According to HSE06+BSE, KBa₂TlI₆ [R3, rhombohedral] has a lowest direct exciton binding energy of 1.028 eV, an energy of the first bright exciton of 3.737 eV and an index of refraction at 589 nm (excitons included) of 2.112.